Calculated properties

Formula & Symmetry & Method & Result \\
\hline
ZnGa₆Al₂ & P6̄m2, #187 & r²SCAN & plasma frequency 10.59 eV; rms Fermi velocity 13.9 ×10⁵ m/s; resistivity times mean free path 6.48 ×10⁻¹⁶ Ω m²; lowest plasma frequency 10.56 eV; highest plasma frequency 10.66 eV; resistivity times mean free path along best axis 6.44 ×10⁻¹⁶ Ω m² \\
CaPdZn3 & Cmcm & r²SCAN & plasma frequency 4.66 eV; rms Fermi velocity 5.61 ×10⁵ m/s; resistivity times mean free path 13.9 ×10⁻¹⁶ Ω m²; lowest plasma frequency 4.03 eV; highest plasma frequency 5.22 eV; resistivity times mean free path along best axis 11.7 ×10⁻¹⁶ Ω m² \\
Rh₄Si₃Sb & Pm, #6 & r²SCAN & plasma frequency 3.44 eV; rms Fermi velocity 5.74 ×10⁵ m/s; resistivity times mean free path 25.9 ×10⁻¹⁶ Ω m²; lowest plasma frequency 1.68 eV; highest plasma frequency 5.21 eV; resistivity times mean free path along best axis 12.3 ×10⁻¹⁶ Ω m² \\
Sr₂Pd₄Sn₃As & P4̄m2, #115 & r²SCAN & plasma frequency 4.31 eV; rms Fermi velocity 6.08 ×10⁵ m/s; resistivity times mean free path 16.9 ×10⁻¹⁶ Ω m²; lowest plasma frequency 2.63 eV; highest plasma frequency 4.94 eV; resistivity times mean free path along best axis 12.7 ×10⁻¹⁶ Ω m² \\
CaAg₂InF₈ & P2/m, #10 & r²SCAN & plasma frequency 0.36 eV; rms Fermi velocity 0.60 ×10⁵ m/s; resistivity times mean free path 256 ×10⁻¹⁶ Ω m²; lowest plasma frequency 0.22 eV; highest plasma frequency 0.52 eV; resistivity times mean free path along best axis 135 ×10⁻¹⁶ Ω m² \\
SrPdAsO₆ & P312, #149 & r²SCAN & plasma frequency 0.62 eV; rms Fermi velocity 0.82 ×10⁵ m/s; resistivity times mean free path 113 ×10⁻¹⁶ Ω m²; lowest plasma frequency 0.50 eV; highest plasma frequency 0.67 eV; resistivity times mean free path along best axis 101 ×10⁻¹⁶ Ω m² \\
Ag₃Sn₄ & C2/m, #12 & r²SCAN & plasma frequency 6.39 eV; rms Fermi velocity 10.2 ×10⁵ m/s; resistivity times mean free path 12.9 ×10⁻¹⁶ Ω m²; lowest plasma frequency 5.98 eV; highest plasma frequency 6.79 eV; resistivity times mean free path along best axis 11.4 ×10⁻¹⁶ Ω m² \\
VNiZn₂ & P4mm, #99 & r²SCAN & plasma frequency 3.61 eV; rms Fermi velocity 4.17 ×10⁵ m/s; resistivity times mean free path 18.2 ×10⁻¹⁶ Ω m²; lowest plasma frequency 3.41 eV; highest plasma frequency 3.70 eV; resistivity times mean free path along best axis 16.0 ×10⁻¹⁶ Ω m² \\
Ag₃Au₃Al₂ & P6̄2m, #189 & r²SCAN & plasma frequency 5.65 eV; rms Fermi velocity 9.03 ×10⁵ m/s; resistivity times mean free path 15.1 ×10⁻¹⁶ Ω m²; lowest plasma frequency 5.30 eV; highest plasma frequency 6.28 eV; resistivity times mean free path along best axis 11.3 ×10⁻¹⁶ Ω m² \\
Cu₂VTe₃ & C2/m, #12 & r²SCAN & plasma frequency 1.82 eV; rms Fermi velocity 3.17 ×10⁵ m/s; resistivity times mean free path 50.0 ×10⁻¹⁶ Ω m²; lowest plasma frequency 1.34 eV; highest plasma frequency 2.41 eV; resistivity times mean free path along best axis 29.4 ×10⁻¹⁶ Ω m² \\
NdMgSn & I4/mmm, #139 & r²SCAN & plasma frequency 2.85 eV; rms Fermi velocity 4.58 ×10⁵ m/s; resistivity times mean free path 29.3 ×10⁻¹⁶ Ω m²; lowest plasma frequency 2.06 eV; highest plasma frequency 3.17 eV; resistivity times mean free path along best axis 24.5 ×10⁻¹⁶ Ω m² \\
MgAl & Pmma, #51 & r²SCAN & plasma frequency 8.46 eV; rms Fermi velocity 12.1 ×10⁵ m/s; resistivity times mean free path 8.84 ×10⁻¹⁶ Ω m²; lowest plasma frequency 8.17 eV; highest plasma frequency 8.93 eV; resistivity times mean free path along best axis 7.89 ×10⁻¹⁶ Ω m² \\
PdPt₅ & P4/mmm, #123 & r²SCAN & plasma frequency 7.52 eV; rms Fermi velocity 4.37 ×10⁵ m/s; resistivity times mean free path 4.60 ×10⁻¹⁶ Ω m²; lowest plasma frequency 7.27 eV; highest plasma frequency 7.64 eV; resistivity times mean free path along best axis 4.45 ×10⁻¹⁶ Ω m² \\
Ca2Ir3In9 & Cmcm & r²SCAN & plasma frequency 3.03 eV; rms Fermi velocity 4.29 ×10⁵ m/s; resistivity times mean free path 24.9 ×10⁻¹⁶ Ω m²; lowest plasma frequency 2.38 eV; highest plasma frequency 3.38 eV; resistivity times mean free path along best axis 21.4 ×10⁻¹⁶ Ω m² \\
CsHg₂ & Imma, #74 & r²SCAN & plasma frequency 2.72 eV; rms Fermi velocity 4.16 ×10⁵ m/s; resistivity times mean free path 30.2 ×10⁻¹⁶ Ω m²; lowest plasma frequency 2.47 eV; highest plasma frequency 2.99 eV; resistivity times mean free path along best axis 25.3 ×10⁻¹⁶ Ω m² \\
Au2GaAl & P21/c & r²SCAN & plasma frequency 5.03 eV; rms Fermi velocity 7.68 ×10⁵ m/s; resistivity times mean free path 15.9 ×10⁻¹⁶ Ω m²; lowest plasma frequency 4.48 eV; highest plasma frequency 5.77 eV; resistivity times mean free path along best axis 12.8 ×10⁻¹⁶ Ω m² \\
YBi₂TaO₈ & Cmmm, #65 & r²SCAN & plasma frequency 1.66 eV; rms Fermi velocity 2.37 ×10⁵ m/s; resistivity times mean free path 49.0 ×10⁻¹⁶ Ω m²; lowest plasma frequency 0.90 eV; highest plasma frequency 2.01 eV; resistivity times mean free path along best axis 35.5 ×10⁻¹⁶ Ω m² \\
W4Pt5Cu & P4/mmm & r²SCAN & plasma frequency 5.34 eV; rms Fermi velocity 5.46 ×10⁵ m/s; resistivity times mean free path 10.7 ×10⁻¹⁶ Ω m²; lowest plasma frequency 3.67 eV; highest plasma frequency 6.00 eV; resistivity times mean free path along best axis 8.45 ×10⁻¹⁶ Ω m² \\
YMg₃Au₂ & Pmc2₁, #26 & r²SCAN & plasma frequency 4.14 eV; rms Fermi velocity 5.53 ×10⁵ m/s; resistivity times mean free path 17.1 ×10⁻¹⁶ Ω m²; lowest plasma frequency 3.41 eV; highest plasma frequency 4.84 eV; resistivity times mean free path along best axis 12.6 ×10⁻¹⁶ Ω m² \\
FeSnRuO₆ & P4₂nm, #102 & r²SCAN+U & plasma frequency 0.24 eV; rms Fermi velocity 1.14 ×10⁵ m/s; lowest plasma frequency 0.21 eV; highest plasma frequency 0.30 eV; spin polarisation of current 55 % \\
Hf₂ZrCo₄Si₄ & Immm, #71 & r²SCAN & plasma frequency 2.37 eV; rms Fermi velocity 2.75 ×10⁵ m/s; resistivity times mean free path 25.8 ×10⁻¹⁶ Ω m²; lowest plasma frequency 1.54 eV; highest plasma frequency 3.09 eV; resistivity times mean free path along best axis 16.1 ×10⁻¹⁶ Ω m² \\
Ca₂Ni₃Ga₂ & C2/m, #12 & r²SCAN & plasma frequency 4.15 eV; rms Fermi velocity 4.78 ×10⁵ m/s; resistivity times mean free path 14.7 ×10⁻¹⁶ Ω m²; lowest plasma frequency 2.32 eV; highest plasma frequency 5.37 eV; resistivity times mean free path along best axis 10.0 ×10⁻¹⁶ Ω m² \\
Ag4Au8Si & Pmm2 & r²SCAN & plasma frequency 5.48 eV; rms Fermi velocity 8.80 ×10⁵ m/s; resistivity times mean free path 15.2 ×10⁻¹⁶ Ω m²; lowest plasma frequency 4.45 eV; highest plasma frequency 6.07 eV; resistivity times mean free path along best axis 12.9 ×10⁻¹⁶ Ω m² \\
Mg₃PdZn & C2/m, #12 & r²SCAN & plasma frequency 6.74 eV; rms Fermi velocity 10.6 ×10⁵ m/s; resistivity times mean free path 11.8 ×10⁻¹⁶ Ω m²; lowest plasma frequency 6.47 eV; highest plasma frequency 7.08 eV; resistivity times mean free path along best axis 10.6 ×10⁻¹⁶ Ω m² \\